{"formula": "Ge2CO2", "sg": "I-4m2", "case": "sheet, 1 layer", "xc": "PBE+D3", "cleaving energy [J/m²]": 0.38}
{"formula": "GeSi3", "sg": "R3m", "case": "(11-20) surface, 5.8 Å film, hydrogen-capped", "xc": "PW91", "remark": "doubtful: it includes the strain energy of another functional's geometry", "excess energy per unit surface area vs. the bulk and free H2 molecules [J/m²]": 0.159}
{"formula": "monoclinic InGa2AlAs4", "sg": "Cm", "xc": "DFT (r2SCAN)", "calculated density [g/cc]": 4.999, "average nearest-neighbour interatomic distance [Å]": 2.471, "unit-cell edge length a [Å]": 13.55, "lattice parameter b [Å]": 4.080, "lattice constant c [Å]": 7.089, "lattice angle β of the conventional cell [deg]": 99.94}
{"formula": "alpha-cadmium indium selenide", "case": "V_Cd^0 defect, 28-atom simulation cell, with respect to the elemental phases", "xc": "SevenNet-l3i5 (machine-learned potential)", "defect formation energy [eV]": 2.51}
{"formula": "TiSnS2Se2", "sg": "Pm", "case": "sheet, 1 layer", "xc": "BLYP", "remark": "doubtful: it includes the strain energy of another functional's geometry", "heat of formation [eV per atom]": -0.72}
{"formula": "hcp Gd", "sg": "P63/mmc", "case": "(0001) surface, 5.8 Å film", "xc": "DFT (PBE)", "surface formation energy [J/m²]": 0.83}
{"formula": "tetragonal thallium gallium telluride(101) surface", "sg": "I4/mcm", "case": "10.5 Å thick film", "xc": "DFT-LDA", "electron affinity χ [eV]": 4.44}
{"formula": "monoclinic HfSiN2O", "sg": "Cm", "xc": "DFT (PBE)", "average distance from Hf to its 4 nearest neighbors [Å]": 2.055}
{"formula": "InGaAl2As2Sb2", "sg": "Pm", "case": "Pb substituting for Al (next to 3 As and 1 Sb), under +1.2% of biaxial strain in the (001) plane (on the ordered crystal's own axes), 1 in 8", "xc": "DFT (PBE)", "unit-cell edge length a [Å]": 7.505, "lattice parameter b [Å]": 4.358, "lattice constant c [Å]": 7.550, "⟨d_NN⟩ (dopant site, 4-fold coordination) [Å]": 2.894, "relative variation of the volume per atom [%]": 0.773}
{"formula": "YB6", "sg": "Pm-3m", "case": "neutral B vacancy, 28-atom cell", "xc": "DFT (PBEsol)", "mean outward relaxation of the nearest neighbours around the defect [Å]": -0.081, "largest displacement of a host atom [Å]": 0.105}
{"formula": "SnGe3C4", "case": "two-dimensional (2D) nanosheet", "xc": "DFT (PBEsol)", "ionization potential (IP) [eV]": 4.83}
{"formula": "Zr2IrAuSn2", "sg": "R3m", "case": "(11-20) surface, 6.8 Å film", "xc": "DFT (PBEsol)", "surface formation energy [J/m²]": 1.84}
{"formula": "rhombohedral RbLaO2(11-20) surface", "sg": "R-3m", "case": "5.6 Å thick film", "xc": "PBE+D3", "electron affinity χ [eV]": 1.35}
{"formula": "trigonal AlBN2(11-20) surface", "sg": "P3m1", "case": "4.3 Å thick film", "xc": "DFT (r2SCAN)", "electron affinity χ [eV]": 2.77}
{"formula": "Heusler LiPd2Ge", "sg": "Fm-3m", "xc": "DFT (r2SCAN)", "atomic volume [A^3/atom]": 13.7}
{"formula": "tetragonal dititanium carbide", "sg": "I4_1/amd", "case": "P_C defect, substitution level 1/8", "xc": "DFT (PBEsol)", "substitutional energy [eV]": 0.70}
{"formula": "tetragonal FeCoNi(110) surface", "sg": "I4mm", "case": "5.2 Å thick film", "xc": "DFT (PBEsol)", "workfunction [eV]": 4.83}
{"formula": "moganite (silica)", "case": "(001) surface, 3.4 Å thick film", "experimental value": "bulk SiO2 (phase not stated): band gap = 9.0 eV (indirect)", "xc": "HSE06@PBE", "calculated VBM–CBM gap [eV]": 6.74}
{"formula": "Si2GeSn", "sg": "R3m", "case": "Sb substituting for Ge, under -2.4% of biaxial strain in the (0001) plane, 25% Sb", "xc": "DFT (PBEsol)", "density of states N(E) averaged over approximately E_F ± 0.4 eV [states/eV per atom]": 0.189}
{"formula": "tetragonal TiCrN2(110) surface", "sg": "P4/mmm", "case": "6.2 Å thick film", "xc": "DFT (r2SCAN)", "remark": "doubtful: it includes the strain energy of another functional's geometry", "surface formation energy [J/m²]": 1.26}
{"formula": "MoZn7", "sg": "Fm-3m", "case": "neutral C interstitial, 32-atom cell, Mo-rich", "xc": "SevenNet-0 (machine-learned potential)", "defect formation energy [eV]": 2.18}
{"formula": "trigonal Ga4Te3Se", "sg": "P3m1", "case": "Se_Ga^0 defect (site 4 of 4), 32-atom supercell at +2.25% (0001) epitaxial strain", "xc": "PBE+D3(BJ)", "mean outward relaxation of the nearest neighbours around the defect [Å]": 0.203, "largest displacement of a host atom [Å]": 0.986}
{"formula": "orthorhombic potassium chloride", "sg": "Immm", "case": "O_Cl defect, biaxial ε_∥ = -1% on (110), doping level 1/16", "xc": "PBE0", "calculated energy gap between occupied and unoccupied states [eV]": 4.332, "net spin magnetic moment per cell [Bohr magnetons]": 1, "largest atomic spin magnetic moment [Bohr magnetons]": 0.737}
{"formula": "2H-molybdenum diselenide", "case": "Mo_i^0 defect, 24-atom simulation cell, Se-rich chemical potentials", "xc": "MACE-MPA-0 (machine-learned potential)", "remark": "doubtful: it includes the strain energy of another functional's geometry", "defect formation energy [eV]": 4.18}